Task: estimate the HSE06 ΔSCF on r2SCAN+rVV10 geometries result for an N atom (in C12H29N3Ta; bonded to 2 C and Ta; one of 2 alike) of the adsorbed product of the step O-H* + Ta(NtBu)(NEt2)3 → O-Ta(NtBu)(NEt2)2* + HNEt2 on a-HfO2 functionalized with OH at 6.7 groups/nm² (0.84 nm⁻² coverage) (remark: not checked against measurements; one small patch, and a learned potential made the glass; the product may have lower forms).
Answer: N 1s chemical shift referenced to N bonded to 2 C and Ta in gaseous tert-butylimidotris(diethylamido)tantalum -1.02 eV